Computed values

## surface reaction Rh(C2H5)(CO)2_ads → Rh(CO)2_ads + C2H5_ads at the Al/Rh-terminated (110) surface of RhAl
rev-vdW-DF2 results
remark: this method missed its lab check
activation barrier from the adsorbed reactant: 0.66 eV

## Cl/Si(100)-(2×1) (1 ML, one Cl per dimer atom), F atom (bonded to Si of the surface; 2.0 Å below the adsorbate-free surface's top heavy atom) of reacted XeF2 (split into Xe (with no bond to the surface) and 2 × F (on Si)), adsorbate coverage of 0.85 per nm²
HSE06 ΔSCF on r2SCAN+rVV10 geometries results
remark: its lab check passed, but had no case like this; other products may be lower
core-level F 1s binding energy (from the vacuum level of the adsorbate-free surface, calibrated to one measured line): 691.02 eV

## aqueous cleavage of the Ga-O bond of [Ga(OH)3-OSi(OH)3]⁻ (a cluster model of a silicate of Ga) by F⁻, 3 additional explicit H₂O, etchant at 1 mol L⁻¹, path starting with binding of the new group at the metal center
LC-ωPBE-D3(BJ)/SMD//B3LYP-D4 results
remark: this method missed its lab check; continuum solvation is poor at so high a charge; includes the metal's uptake of water; the metal may hold too few waters; forms with a further bridge, which can be much lower, were left out
Gibbs energy of the reactant complex relative to the separated reactants (25 °C): 25.3 kJ/mol
Gibbs energy of the first transition state relative to the separated reactants (Ga-F forms, 25 °C): 45.2 kJ/mol
Gibbs energy of the intermediate relative to the separated reactants (with the bond whole and a new group other than water on the metal, 25 °C): 45.1 kJ/mol
Gibbs energy of the second transition state relative to the separated reactants (Ga-O breaks, 25 °C): 67.6 kJ/mol
Gibbs energy of the product complex relative to the separated reactants (25 °C): 56.3 kJ/mol

## amorphous HfO2 surface bearing 6.7 OH groups per nm², reaction SiMe2(nBu)(NMe2) → SiMe2(nBu)* + NMe2* (SiMe2(nBu)(NMe2) = butyl(dimethylamino)dimethylsilane), simulation cell cross-section 1.19 nm²
optB88-vdW//r2SCAN+rVV10 results
remark: r2SCAN+rVV10 missed its lab check on barriers; a lower path may exist; crowded by its periodic images; one patch of a glass that a learned potential made
activation barrier (from the adsorbed state): 1.72 eV